Ba2SrFe2SnO9 (P-3m1) | MACE-MPA-0 (machine-learned potential) | average volume per atom: 13.3 Å³/atom
Cu2SnS2Se (Cmc21), (110) surface, 17.3 Å film | DFT-HSE06 | IP: 5.37 eV
Ca3ScNBi2 (Immm) | DFT-r2SCAN | unit cell dimension a: 4.549 angstrom | b-axis length: 4.775 angstrom | length of lattice vector c: 16.23 angstrom | mass per unit volume: 5.625 g cm⁻³ | mean distance to the closest neighbouring atom: 2.640 angstrom | mean interatomic distance between bismuth and its 9 nearest neighbouring atoms: 3.279 angstrom
tetragonal Zn₂AgZr₃ (P4/mmm), Hf dopant on a Zr site (13-fold site), site fraction 1/12 | MS-PBEl (remark: doubtful: it includes the strain energy of another functional's geometry) | substitution energy: 0.16 eV
orthorhombic Ga₃Zn₃Zr₂ (Pmmm), Tl dopant on a Ga site (next to 2 Ga, 6 Zn and 4 Zr), site fraction 1/12 | SG4 | density of states within about 0.4 eV of the Fermi energy: 0.268 states/eV per atom
orthorhombic ordered Ba₀.₅Ca₁.₅Ge (Pmc2₁), (1 1 0) face, thickness t = 8.6 Å | DFT (LDA) | electron affinity (EA): 2.52 eV
tetragonal ZnCdMg₂Se₄ (I4̄2m), (1 0 0) face, thickness t = 14.8 Å | DFT-HSE06 | surface formation energy: 1.06 J/m2
orthorhombic thallium manganese trichloride (Pnma) | EV93 | total magnetic moment per atom: 1.00 Bohr magnetons per atom
orthorhombic ZrMn₂CSi (Cmcm) | rev-vdW-DF2 | density of states within about 0.4 eV of the Fermi energy: 0.713 states/eV per atom | spin polarization near E_F: -4.17 % | largest on-site spin moment: 0.935 μB
chalcopyrite AgAlS2 (I-42d), Ru substituting for Al, 1 in 10 | DFT (LDA) | net μ_spin per cell: 1 μB | largest on-site spin moment: 0.626 μB
orthorhombic PtIr₅ (Cmmm), (1 0 0) face, thickness t = 5.8 Å | HSEsol | workfunction: 5.67 eV
monoclinic Sn₂Au₃Ge₂ (C2/m) | DFT-r2SCAN | formation enthalpy: 0.04 eV/atom
rhombohedral MoCo₂Si₃ (R3m), Al dopant on a Si site (site 1 of 3), site fraction 1/12 | DFT-HSE06 (remark: doubtful: it includes the strain energy of another functional's geometry) | substitution energy: 0.63 eV
cubic Sr₂NaO₆I (Fm3̄m) | DFT-PBEsol | K_0: 91 GPa
orthorhombic AlZn₂Ca₅ (Fmmm), neutral antisite Al on the Zn sublattice, 32-atom supercell, referenced to the pure elements | DFT (LDA) (remark: doubtful: it includes the strain energy of another functional's geometry) | E_f: 0.02 eV
orthorhombic Cu₅Ni (Amm2), (0 1 0) face, thickness t = 7.5 Å | r2SCAN+rVV10 | density of states within about 0.2 eV of the Fermi energy: 0.418 states/eV per atom